compound & symmetry & method & result \\
\hline
Zn2Sb2O7 & C2/m & r2SCAN+D3(BJ)-ATM & mean high-frequency relative permittivity 3.620; isotropically averaged refractive index n(λ → ∞) 1.903 \\
Li2Ba2ZrS5 & C2/m & PBEsol & E_form -1.81 eV atom⁻¹ \\